First-principles data

monoclinic ordered GeSe0.25Te0.75 (Pm, no. 6) by HSE (remark: doubtful) → calculated energy band gap 0.52 eV
monoclinic MoSnSe4 (Cm, no. 8), ultrathin sheet, 2L by DFT-LDA → calculated energy band gap 0.00 eV
Ga5Ge (Cmmm), (010) surface, 17.9 Å film by HSE → calculated energy band gap 0.00 eV
monoclinic Al2In4P2SbAs3 (Pm, no. 6) by TPSSh → calculated energy band gap 0.60 eV
monoclinic stannic oxide (C2/m, no. 12) by GW (G₀W₀@r2SCAN) → calculated energy band gap 3.26 eV; vs observed: SnO2 (phase not stated): band gap = 3.5 eV (approximate value, undoped n-type)
InPt2Y, (010)-oriented film, thickness ≈ 9 Å, indices referred to the ordered cell, Cd substituted for the outermost In by DFT-LDA → calculated energy band gap 0.00 eV
orthorhombic NiLaGe2 (Pnma, no. 62) by HSE → calculated energy band gap 0.00 eV
(1 1 0) orthorhombic Ni2TaHf3 surface (Fmm2, no. 42), 8.8 Å thick layer by HSE → calculated energy band gap 0.00 eV
triclinic ordered Cs0.25Rb0.75Hg (P1, no. 1) by HSE → calculated energy band gap 0.00 eV
LaAg2Si2 (I4/mmm), (100) surface, 8.5 Å film by HSE → calculated energy band gap 0.00 eV
rhombohedral MgCaNa2Br6 (R3, no. 146) by sX-LDA → calculated energy band gap 4.81 eV
trigonal Al3GaP2As2 (P3m1, no. 156) by HISS → calculated energy band gap 2.33 eV